* the aqueous cleavage of the In-N bond of InCl2(H2O)-NH2 (a cluster model of InN) by water, 3 further explicit waters, in pure water, hydrolysis: PBE0-D3(BJ)/SMD//B3LYP-D4 (remark: this method missed its lab check; the change with temperature is unreliable; the metal has fewer neighbors than in many solids, so may react far more easily than its film; the metal may hold too few waters; ωB97M-V's barriers on metals are below measured ones) per-bond log10 TST rate (rate in s⁻¹) in water alone at T = 80 °C 4.2, per-bond log10 TST rate (rate in s⁻¹) in water alone at T = 160 °C 4.2
* nitrided Si(001)/SiO2 stack, Si atom (bonded to 1 O at 1.63 Å, 1 F at 1.64 Å and 2 Si at 2.33 to 2.34 Å; bonded to the added F; 1.3 Å into the Si from the interface) at a regular Si-Si bond with added 2 F (charge 0; 1.3 Å into the Si from the interface) in a stack: PBEsol ΔSCF on HSE06 geometries (remark: atoms' shifts narrowly missed their lab check; one small model of the interface; the frozen core made Si's shifts 12% too large in test molecules) Si 2p binding energy minus its mean over interior atoms of the silicon without the defect 1.92 eV, Si 2p ΔBE (initial-state part, ref. mean BE inside the Si without the defect) 1.25 eV, final-state relaxation part of the Si 2p chemical shift vs. the average line inside defect-free silicon 0.67 eV